Simulation summary

[ωB97X-D3(BJ)] gaseous ZnMeCl, name: chloro(methyl)zinc: Hirshfeld partial charge on zinc = 0.51 e, Hirshfeld charge of the methyl ligand = -0.19 e, Hirshfeld partial charge on chlorine = -0.33 e